Simulation summary

Crystal  Case  Theory  Remark  Wave number (harmonic) [1/cm]
α-cristobalite SiO2(101) with a single-silanol density of 4.9 nm⁻²  band of the bend of OH bonded to Hf (the higher in wavenumber of 2 such; one mode per cell) at the reacting site before the step O-HfCl(OH)2* + H2O → O-Hf(OH)3* + HCl (earlier: HfCl4 binds at O-H and loses Cl as HCl, then H2O replaces the grafted group's Cl with OH, releasing HCl (twice)), in-plane cell area of 1.6 nm²  r2SCAN+rVV10  such values missed their lab check in r2SCAN+rVV10; less sure, as it couples to atoms that were held  739